{"compound": "Hf3Fe2Zn3", "space_group": "P-62m, hexagonal", "method": "r2SCAN", "unsigned on-site spin magnetic moment (Hf, w/ SOC) [μB]": 0.17, "unsigned on-site spin magnetic moment (Fe, w/ SOC) [μB]": 2.05, "total spin moment (SOC included) [μB per formula unit]": 3.22}
{"compound": "La8Ge3Te4S", "space_group": "R-3m, rhombohedral", "method": "r2SCAN+rVV10", "ħω_p [eV]": 2.90, "rms Fermi velocity ⟨v_F²⟩^(1/2) [×10⁵ m/s]": 5.77, "product of resistivity and mean free path [×10⁻¹⁶ Ω m²]": 33.9, "minimum plasma frequency [eV]": 2.77, "largest principal value of ω_p [eV]": 2.96, "product of resistivity and electron mean free path along the most favourable axis [×10⁻¹⁶ Ω m²]": 32.9}
{"compound": "Tl2NdBiS4", "space_group": "P2/m, monoclinic", "method": "HSE06", "remark": "4f levels left out", "calculated minimum vertical gap between the valence and conduction bands [eV]": 1.74}
{"compound": "Ce3WO6Cl3", "space_group": "P63/m", "method": "r2SCAN+U", "electron effective mass [m_0]": 6.10}
{"compound": "Pd6GaGe", "space_group": "I-42m, tetragonal", "method": "r2SCAN", "mean atomic volume [Å³/atom]": 14.8}
{"compound": "La2H2TeS", "space_group": "P-3m1, trigonal", "method": "r2SCAN", "E_hull [meV atom⁻¹]": 15, "cohesive energy [eV per atom]": 4.61, "crystal density [g cm⁻³]": 5.93, "ΔE_f with SOC [eV per atom]": -1.653}
{"compound": "W3MoMn8", "space_group": "P3m1, trigonal", "method": "r2SCAN", "magnetization [T]": 0.043, "electron spin polarisation at ε_F [%]": 7}
{"compound": "C9H11NO5", "space_group": "P21, monoclinic", "method": "r2SCAN+rVV10", "enthalpy of formation [eV per atom]": -0.39}
{"compound": "Nb3Mo4", "space_group": "I4/mmm, tetragonal", "method": "r2SCAN", "enthalpy of formation [eV per atom]": -0.13}
{"compound": "Ba2Au3Zn6", "space_group": "P-62m", "method": "r2SCAN", "Ba 5p electron count per atom (filled states)": 6.0, "occupied Ba 5p band center relative to the Fermi level [eV]": -13.71, "Au 5d electron count per atom (filled states)": 9.8, "occupied Au 5d band center relative to the Fermi level [eV]": -4.89, "Zn 3d electron count per atom (filled states)": 10, "occupied Zn 3d band center relative to the Fermi level [eV]": -7.52}
{"compound": "Sc6Au5Sn", "space_group": "Immm, orthorhombic", "method": "r2SCAN", "DOS(E_F) [per eV per atom]": 0.64}
{"compound": "BaRhAg2In4", "space_group": "R-3m, rhombohedral", "method": "r2SCAN", "Ba 5p electron count per atom (filled states)": 5.9, "occupied Ba 5p band center relative to the Fermi level [eV]": -14.04, "Rh 4d electron count per atom (filled states)": 8.6, "occupied Rh 4d band center relative to the Fermi level [eV]": -2.12, "Ag 4d electron count per atom (filled states)": 9.7, "occupied Ag 4d band center relative to the Fermi level [eV]": -5.35}
{"compound": "KBS2O8", "space_group": "P4/ncc, tetragonal", "method": "r2SCAN shifted to the HSE06 gap", "long-wavelength refractive index": 1.57, "electronic part of the relative permittivity (ε_el)": 2.47, "optical constant n at 589 nm": 1.58, "static electronic birefringence": 0.014, "birefringence at a wavelength of 589 nm": 0.014, "V-number": 91}
{"compound": "Ti3IrN", "space_group": "Imma, orthorhombic", "method": "r2SCAN", "resistivity–mean free path product along the worst axis [×10⁻¹⁶ Ω m²]": 26.0}
{"compound": "La4Al13", "space_group": "C2/m, monoclinic", "method": "r2SCAN", "remark": "metallic, and in good metals electrons carry most of the heat", "K/G": 1.77, "longitudinal wave velocity [km/s]": 5.40, "transverse wave speed c_T [km/s]": 3.07, "mean sound speed [km/s]": 3.41, "Debye temperature [K]": 361, "minimum lattice thermal conductivity [W m⁻¹ K⁻¹]": 0.81}
{"compound": "K2CuIn3Se6", "space_group": "C2/c, monoclinic", "method": "r2SCAN+rVV10", "In 5p electron count per atom (filled states)": 1.6, "Se 4p electron count per atom (filled states)": 4.7, "centroid of the occupied Se 4p PDOS (E_VBM = 0) [eV]": -2.56}